Calculations on amorphous GeAsSe (atomic ratio Ge:As:Se = 16:31:53) with r2SCAN+rVV10 (remark: a learned potential made the glass) yield an average Born effective charge of As of 1.01 e, an average Born effective charge of Ge of 2.32 e and an average Born effective charge of Se of -1.29 e.
With r2SCAN+rVV10, we obtain for amorphous GeSiSe (atomic ratio Ge:Si:Se = 8:34:58) (remark: a learned potential made the glass) an average Born effective charge of Ge of 1.76 e, an average Born effective charge of Se of -1.30 e and an average Born effective charge of Si of 1.81 e.
Calculations on amorphous Si–Ca–Y–O–N (30.4 at.% Si, 7.2 at.% Ca, 4.6 at.% Y, 23.7 at.% O and 34.1 at.% N) with r2SCAN+rVV10 (remark: a learned potential made the glass) yield an average Born effective charge of Ca of 2.47 e, an average Born effective charge of N of -2.38 e, an average Born effective charge of O of -2.03 e, an average Born effective charge of Si of 3.13 e and an average Born effective charge of Y of 3.59 e.
With r2SCAN+rVV10, we obtain for amorphous Hf–Zr–Al–O (23 at.% Hf, 7.8 at.% Zr, 3 at.% Al and 66.2 at.% O) (remark: a learned potential made the glass) an average Born effective charge of Al of 3.00 e, an average Born effective charge of Hf of 4.98 e, an average Born effective charge of O of -2.47 e and an average Born effective charge of Zr of 5.07 e.
With r2SCAN+rVV10, we obtain for amorphous GeTeSe (atomic ratio Ge:Te:Se = 31:17:52) (remark: a learned potential made the glass) an average Born effective charge of Ge of 2.34 e, an average Born effective charge of Se of -1.32 e and an average Born effective charge of Te of -0.19 e.
Calculations on amorphous Ba–O–Bi–Si (8.8 at.% Ba, 60.9 at.% O, 17.1 at.% Bi and 13.2 at.% Si) with r2SCAN+rVV10 (remark: a learned potential made the glass) yield an average Born effective charge of Ba of 2.78 e, an average Born effective charge of Bi of 3.67 e, an average Born effective charge of O of -2.14 e and an average Born effective charge of Si of 3.28 e.
Calculations on amorphous GeAsSe (atomic ratio Ge:As:Se = 18:27:55) with r2SCAN+rVV10 (remark: a learned potential made the glass) yield an average Born effective charge of As of 1.02 e, an average Born effective charge of Ge of 2.36 e and an average Born effective charge of Se of -1.26 e.
Calculations on amorphous Sn–In–O (22.7 at.% Sn, 12.8 at.% In and 64.5 at.% O) with r2SCAN+rVV10 (remark: a learned potential made the glass) yield an average Born effective charge of In of 3.36 e, an average Born effective charge of O of -2.10 e and an average Born effective charge of Sn of 4.06 e.
Calculations on amorphous Si–P–O (23.6 at.% Si, 8.3 at.% P and 68.1 at.% O) with r2SCAN+rVV10 (remark: a learned potential made the glass; the cells have voids) yield an average Born effective charge of O of -1.55 e, an average Born effective charge of P of 3.36 e and an average Born effective charge of Si of 3.29 e.
Calculations on amorphous In30Zn29Sn27Ge14 oxide with r2SCAN+rVV10 (remark: a learned potential made the glass) yield an average Born effective charge of Ge of 3.42 e, an average Born effective charge of In of 3.29 e, an average Born effective charge of O of -2.04 e, an average Born effective charge of Sn of 3.99 e and an average Born effective charge of Zn of 2.19 e.
Calculations on amorphous Al–Sr–Zr–O (29.8 at.% Al, 6 at.% Sr, 4.4 at.% Zr and 59.7 at.% O) with r2SCAN+rVV10 (remark: a learned potential made the glass) yield an average Born effective charge of Al of 2.70 e, an average Born effective charge of O of -1.93 e, an average Born effective charge of Sr of 2.48 e and an average Born effective charge of Zr of 4.44 e.
With r2SCAN+rVV10, we obtain for amorphous Al49Si28Hf23 oxynitride with 43% N (remark: a learned potential made the glass) an average Born effective charge of Al of 2.84 e, an average Born effective charge of Hf of 4.53 e, an average Born effective charge of N of -2.49 e, an average Born effective charge of O of -2.15 e and an average Born effective charge of Si of 3.20 e.
Calculations on amorphous Zn–In–O (26.2 at.% Zn, 19 at.% In and 54.8 at.% O) with r2SCAN+rVV10 (remark: a learned potential made the glass) yield an average Born effective charge of In of 3.20 e, an average Born effective charge of O of -2.12 e and an average Born effective charge of Zn of 2.12 e.
Calculations on amorphous Al–Si–O–N (20.9 at.% Al, 20.1 at.% Si, 33.6 at.% O and 25.3 at.% N) with r2SCAN+rVV10 (remark: a learned potential made the glass) yield an average Born effective charge of Al of 2.75 e, an average Born effective charge of N of -2.23 e, an average Born effective charge of O of -1.91 e and an average Born effective charge of Si of 3.17 e.
With r2SCAN+rVV10, we obtain for amorphous Ta–Bi–Zn–Al–O (19.1 at.% Ta, 8.2 at.% Bi, 3 at.% Zn, 2.6 at.% Al and 67.1 at.% O) (remark: a learned potential made the glass) an average Born effective charge of Al of 3.29 e, an average Born effective charge of Bi of 4.44 e, an average Born effective charge of O of -2.47 e, an average Born effective charge of Ta of 6.01 e and an average Born effective charge of Zn of 2.39 e.
Calculations on amorphous SiN:H (30 at.% Si, 39 at.% N and 31 at.% H, 2.412 g/cc) with r2SCAN+rVV10 (remark: a learned potential made the glass) yield an average Born effective charge of H of -0.02 e, an average Born effective charge of N of -2.22 e and an average Born effective charge of Si of 2.90 e.